Computed values

When KBaSb [P6₃/mmc, no. 194] is calculated with HSE06, the calculated smallest direct gap is 0.611 eV and the hole mass (harmonic mean over directions) is 0.187 m_e.

When SrBePH [P3m1] is calculated with PBEsol, the elastic constant C13 is 32.56 GPa, the elastic constant C33 is 105.5 GPa, the elastic constant C44 is 61.79 GPa, the Poisson's ratio (Hill average) is 0.177, the longitudinal speed of sound in a polycrystal is 6.349 km/s and the transverse speed of sound in a polycrystal is 3.978 km/s.

We ran RPA@r²SCAN on LiCaBO3 [P-1] and found that its formation energy is -2.89 eV per atom.

We ran LDA on Sn₃CdSSe₃ [R3m, no. 160] (remark: doubtful: the gap is so narrow that the bands may be inverted) and found that its electron effective mass is 0.21 electron masses.